Calculated properties

amorphous oxide of In and Ga in the atomic ratio 1:1, O atom (bonded to 3 Ga; 2.61 Å from the defect) at an O vacancy holding two H (charge +2; as one H on metal and a hydroxyl; the missing O was bonded to 1 In and 2 Ga; nearest metals In at 2.0 Å, Ga at 2.2 Å, Ga at 2.2 Å, Ga at 3.2 Å and In at 3.3 Å) | r²SCAN (remark: not checked against measurements; a learned potential made the glass; the structure isn't a minimum in HSE06; without the cell's charged background, about 0.2 eV higher per unit of positive charge; with the core hole its sign may differ) | O 1s binding energy shift in the initial-state approximation, relative to the O mean in the pristine film 0.02 eV | initial-state O 1s core-level shift (CLS) from the same atom's binding energy in the pristine structure 0.24 eV
amorphous InGaZnO4 (cooled at 270 K/ps), O atom (bonded to 1 In, 1 Ga and 2 Zn; 3.77 Å from the defect) at an O vacancy holding one H (charge -1; as H on metal; the missing O was bonded to 1 In, 1 Ga and 2 Zn; nearest metals Ga at 1.9 Å, In at 2.2 Å, Zn at 2.2 Å, Zn at 2.7 Å and Zn at 3.6 Å) | r²SCAN (remark: not checked against measurements; a learned potential made the glass; it may ionize in a larger cell; metals trap two of the electrons, and in HSE06 such forms are almost never as stable as charge +1; without the cell's charged background, about 0.2 eV higher per unit of positive charge; with the core hole its sign may differ) | O 1s binding energy shift in the initial-state approximation, relative to the O mean in the pristine film 0.16 eV | initial-state O 1s core-level shift (CLS) from the same atom's binding energy in the pristine structure -0.01 eV
amorphous In-Ga-Zn oxide (In:Ga:Zn = 3:1:2), O atom (of a hydroxyl; neighbours Zn at 2.08 Å (which has 4 O), In at 2.24 Å (6 O), In at 2.24 Å (5 O); H at 0.971 Å; 0.97 Å from the defect) at interstitial H (charge -1; as a hydroxyl; nearest metals Zn at 2.4 Å, Zn at 2.4 Å, In at 2.6 Å, In at 2.7 Å and In at 2.9 Å) | r²SCAN (remark: not checked against measurements; a learned potential made the glass; the structure isn't a minimum in HSE06; it may ionize in a larger cell; metals trap two of the electrons, and in HSE06 such forms are almost never as stable as charge +1; includes a lasting rearrangement of the glass; without the cell's charged background, about 0.2 eV higher per unit of positive charge; with the core hole its sign may differ) | O 1s binding energy shift in the initial-state approximation, relative to the O mean in the pristine film 0.91 eV | initial-state O 1s core-level shift (CLS) from the same atom's binding energy in the pristine structure 0.79 eV
In-Ga-Zn oxide (amorphous, 5:1:3 metal atomic ratio), O atom (bonded to 4 In; 3.50 Å from the defect) at an O vacancy (charge 0; the missing O was bonded to 4 In; nearest metals In at 1.8 Å, In at 2.2 Å, In at 2.3 Å, In at 2.5 Å and In at 3.7 Å) | r²SCAN (remark: not checked against measurements; a learned potential made the glass; with the core hole its sign may differ) | O 1s binding energy shift in the initial-state approximation, relative to the O mean in the pristine film -0.16 eV | initial-state O 1s core-level shift (CLS) from the same atom's binding energy in the pristine structure -0.20 eV
amorphous In-Ga-Zn oxide (In:Ga:Zn = 1:4:1), O atom (bonded to 2 Ga and 1 Zn; 3.36 Å from the defect) at an O vacancy (charge 0; the missing O was bonded to 1 In and 1 Ga; nearest metals Ga at 1.6 Å, In at 1.7 Å, Ga at 2.8 Å, Zn at 3.0 Å and Ga at 3.7 Å) | r²SCAN (remark: not checked against measurements; a learned potential made the glass; with the core hole its sign may differ) | O 1s binding energy shift in the initial-state approximation, relative to the O mean in the pristine film 0.04 eV | initial-state O 1s core-level shift (CLS) from the same atom's binding energy in the pristine structure -0.17 eV
amorphous oxide of In and Ga in the atomic ratio 3:1, O atom (bonded to 4 In; 3.58 Å from the defect) at interstitial H (charge +1; as a hydroxyl; nearest metals In at 2.4 Å, Ga at 2.6 Å, In at 2.7 Å, In at 2.9 Å and Ga at 3.2 Å) | r²SCAN (remark: not checked against measurements; a learned potential made the glass; without the cell's charged background, about 0.2 eV higher per unit of positive charge; with the core hole its sign may differ) | O 1s binding energy shift in the initial-state approximation, relative to the O mean in the pristine film 0.00 eV | initial-state O 1s core-level shift (CLS) from the same atom's binding energy in the pristine structure 0.05 eV
amorphous In-Ga-Zn oxide (In:Ga:Zn = 2:1:2), O atom (bonded to 1 Ga and 3 Zn; 3.50 Å from the defect) at interstitial H (charge -1; as H on metal; nearest metals Zn at 1.6 Å, Zn at 1.7 Å, Ga at 2.8 Å, Zn at 3.3 Å and Ga at 3.3 Å) | r²SCAN (remark: not checked against measurements; a learned potential made the glass; usually not the lowest form at this charge; without the cell's charged background, about 0.2 eV higher per unit of positive charge; with the core hole its sign may differ) | O 1s binding energy shift in the initial-state approximation, relative to the O mean in the pristine film 0.29 eV | initial-state O 1s core-level shift (CLS) from the same atom's binding energy in the pristine structure -0.06 eV
amorphous In-Ga-Zn oxide (In:Ga:Zn = 4:1:1), O atom (bonded to 4 In; 3.47 Å from the defect) at interstitial H (charge +1; as a hydroxyl; nearest metals In at 2.6 Å, In at 2.6 Å, In at 2.7 Å, In at 3.2 Å and In at 3.5 Å) | r²SCAN (remark: not checked against measurements; a learned potential made the glass; the structure isn't a minimum in HSE06; without the cell's charged background, about 0.2 eV higher per unit of positive charge; with the core hole its sign may differ) | O 1s binding energy shift in the initial-state approximation, relative to the O mean in the pristine film 0.18 eV | initial-state O 1s core-level shift (CLS) from the same atom's binding energy in the pristine structure 0.05 eV
In-Ga-Zn oxide (amorphous, 2:3:1 metal atomic ratio), O atom (bonded to 1 In, 1 Ga and 1 Zn; 2.86 Å from the defect) at an O vacancy holding two H (charge +2; as one H on metal and a hydroxyl; the missing O was bonded to 2 In, 1 Ga and 1 Zn; nearest metals Ga at 1.8 Å, In at 2.2 Å, Zn at 2.5 Å, In at 2.5 Å and In at 3.6 Å) | r²SCAN (remark: not checked against measurements; a learned potential made the glass; without the cell's charged background, about 0.2 eV higher per unit of positive charge; with the core hole its sign may differ) | O 1s binding energy shift in the initial-state approximation, relative to the O mean in the pristine film 0.24 eV | initial-state O 1s core-level shift (CLS) from the same atom's binding energy in the pristine structure 0.22 eV
amorphous In-Ga-Zn oxide (In:Ga:Zn = 4:2:3), O atom (bonded to 2 In and 1 Ga; 2.32 Å from the defect) at interstitial H (charge -1; as H on metal; nearest metals In at 1.8 Å, In at 2.0 Å, Ga at 2.1 Å, In at 2.6 Å and In at 3.5 Å) | r²SCAN (remark: not checked against measurements; a learned potential made the glass; usually not the lowest form at this charge; without the cell's charged background, about 0.2 eV higher per unit of positive charge; with the core hole its sign may differ) | O 1s binding energy shift in the initial-state approximation, relative to the O mean in the pristine film -0.17 eV | initial-state O 1s core-level shift (CLS) from the same atom's binding energy in the pristine structure -0.43 eV
amorphous oxide of In and Ga in the atomic ratio 1:5, O atom (bonded to 1 In and 2 Ga; 2.95 Å from the defect) (the higher in shift of 2 such) at an O vacancy holding two H (charge 0; as two H on metals; the missing O was bonded to 3 Ga; nearest metals Ga at 2.0 Å, Ga at 2.0 Å, Ga at 2.5 Å, Ga at 3.2 Å and Ga at 3.6 Å) | r²SCAN (remark: not checked against measurements; a learned potential made the glass; with the core hole its sign may differ) | O 1s binding energy shift in the initial-state approximation, relative to the O mean in the pristine film -0.41 eV | initial-state O 1s core-level shift (CLS) from the same atom's binding energy in the pristine structure -0.09 eV
amorphous In-Ga-Zn oxide (In:Ga:Zn = 1:2:1), O atom (bonded to 2 In and 1 Ga; 2.39 Å from the defect) at interstitial H (charge -1; as a hydroxyl; nearest metals Ga at 2.4 Å, In at 2.5 Å, Ga at 3.0 Å, In at 3.3 Å and Ga at 3.3 Å) | r²SCAN (remark: not checked against measurements; a learned potential made the glass; metals trap two of the electrons, and in HSE06 such forms are almost never as stable as charge +1; includes a lasting rearrangement of the glass; without the cell's charged background, about 0.2 eV higher per unit of positive charge; with the core hole its sign may differ) | O 1s binding energy shift in the initial-state approximation, relative to the O mean in the pristine film -0.73 eV | initial-state O 1s core-level shift (CLS) from the same atom's binding energy in the pristine structure -0.36 eV